DFT results

With DFT-r2SCAN, we obtain for an O atom (neighbours Zn at 1.88 Å (which has 3 O), Ga at 1.89 Å (4 O), Zn at 2.07 Å (4 O), Zn at 2.09 Å (4 O); 2.21 Å from the defect) at an O vacancy (charge +2; the missing O was bonded to 2 Ga and 3 Zn; nearest metals Zn at 2.1 Å, Ga at 2.2 Å, Zn at 2.4 Å, Zn at 2.4 Å and Ga at 2.8 Å) in InGaZnO4 in a low-density amorphous state at 5.53 g/cm³ (remark: not checked against measurements; a learned potential made the glass; includes a lasting rearrangement of the glass; without the cell's charged background, about 0.2 eV higher per unit of positive charge; with the core hole its sign may differ) an O 1s XPS binding energy shift (initial-state approximation) referenced to the mean of all O sites in the defect-free film of 1.12 eV and an O 1s binding energy shift in the initial-state approximation, relative to the same atom without the defect of 0.94 eV.